First-principles data

binary-encounter-Bethe (BEB) theory on Hartree-Fock orbitals with an ωB97M-V threshold predicts that gaseous MeNO2 (name: nitromethane) (remark: not checked against measurements) has a total electron-impact ionization cross section Q_ion(12 eV) of 0.0640 Å², a total electron-impact ionization cross section Q_ion(15 eV) of 0.563 Å², a total electron-impact ionization cross section Q_ion(20 eV) of 1.57 Å² and a total electron-impact ionization cross section Q_ion(30 eV) of 3.70 Å².

binary-encounter-Bethe (BEB) theory on G0W0 levels//ωB97X-D3(BJ) predicts that gaseous GaMe2(OAc) (name: (acetato)dimethylgallium) (remark: not checked against measurements) has a total electron-impact ionization cross section Q_ion(12 eV) of 0.377 Å², a total electron-impact ionization cross section Q_ion(15 eV) of 1.72 Å², a total electron-impact ionization cross section Q_ion(20 eV) of 5.38 Å², a total electron-impact ionization cross section Q_ion(30 eV) of 10.9 Å², a total electron-impact ionization cross section Q_ion(50 eV) of 15.7 Å² and a total electron-impact ionization cross section Q_ion(70 eV) of 17.0 Å².